Calculations on WTiGe2 (Pmm2) (-1.5% uniaxial strain along [001]) with DFT-PBEsol yield a DOS within ~0.2 eV of E_F of 0.406 states/eV per atom, a Fermi velocity averaged over the Fermi surface of 5.935 10⁵ m/s, a strain energy of 1.867 meV per atom and an axial stress under uniaxial loading (tensile positive) of -2.628 GPa.

With DFT-PBE, we obtain for Ba3 Hf1 O9 Ti2 (#38) (-1% uniaxial strain along [001]) an electron effective mass m* of 0.84 m₀.

Calculations on TaNb3P4 (C2/m) with DFT-PBEsol yield a DOS within ~0.2 eV of E_F of 0.706 states/eV per atom.

Calculations on Sn1 Ti2 Zn1 (#47) (at 3 GPa) with DFT-PBE yield a DOS within ~0.2 eV of E_F of 0.739 states/eV per atom and a Fermi velocity averaged over the Fermi surface of 3.303 10⁵ m/s.

With DFT-PBE, we obtain for CoFe (Cmmm) (+1% uniaxial strain along [001]) a magnetic moment of 2.13 μB/atom. When unstrained CoFe (CuZn type, Pm-3m) is measured, the saturation moment per atom is 2.35 μB (0 K, ordered state).

With PBE+D3(BJ), we obtain for Se8 Sn3 Zr1 (#164) a mass density of 5.901 g cm⁻³, a mean distance to the closest neighbouring atom of 2.718 angstrom, a length of lattice vector a of 3.814 angstrom, a c-axis lattice parameter of 24.10 angstrom and an average Zr-site bond length (6 nearest neighbors) of 2.702 angstrom.

With PBE+D3(BJ), we obtain for Ag1 Cl4 In1 (#12) (-1.5% biaxial strain in the (100) plane) an ε_s of 7.0.

With DFT-PBEsol, we obtain for Cr1 N2 Ti1 (#74) a DOS within ~0.4 eV of E_F of 0.476 states/eV per atom, a spin polarisation near the Fermi level of 12.12 %, a maximum local spin moment of 2.005 μB and a ΔE vs. P4/mmm order of 0.338 meV per atom.

With DFT-PBEsol, we obtain for Ga2PAs (R3m) (on the lattice of In2PAs) a bulk modulus B of 20 GPa.

With DFT-PBEsol, we obtain for SnSi7 (P-43m) a V/N of 21.6 Å³/atom.

Calculations on Co3Cu (P-6m2) with DFT-PBE yield a DOS within ~0.2 eV of E_F of 1.034 states/eV per atom, a Fermi velocity averaged over the Fermi surface of 2.707 10⁵ m/s, a spin polarisation near the Fermi level of -68.15 %, a maximum local spin moment of 1.602 μB, an orientationally averaged unscreened plasma frequency of 5.739 eV and an ab-plane unscreened plasma frequency of 5.986 eV.

With DFT-PBE, we obtain for Bi2 Ga1 Tl1 (#123) a length of lattice vector a of 4.835 angstrom, a c-axis lattice parameter of 5.071 angstrom, a mass density of 9.693 g cm⁻³, a mean distance to the closest neighbouring atom of 3.419 angstrom, a smallest first-neighbour distance of thallium of 3.419 angstrom and a d_max from Tl to its first coordination shell of 3.503 angstrom.

Calculations on Al2 C1 N1 Zr4 (#164) with PW91 yield a DOS within ~0.2 eV of E_F of 0.368 states/eV per atom.

With DFT-PBE, we obtain for Al1 In1 O6 Sc2 (#146) a mass density of 4.821 g cm⁻³, a mean distance to the closest neighbouring atom of 2.000 angstrom, a length of lattice vector a of 5.289 angstrom, a c-axis lattice parameter of 13.98 angstrom and an average In-site bond length (6 nearest neighbors) of 2.207 angstrom.

With DFT-PBEsol, we obtain for Hf1 Nb1 O8 Zr2 (#25) (remark: doubtful) a DOS within ~0.4 eV of E_F of 0.259 states/eV per atom.

With DFT-PBEsol, we obtain for Cs1 F6 Rb2 Sc1 (#87) (+2.4% biaxial strain in the (110) plane, other dimensions held) a strain energy of 4.638 meV per atom and a half-trace of the in-plane stress tensor (compression negative) of 1.819 GPa.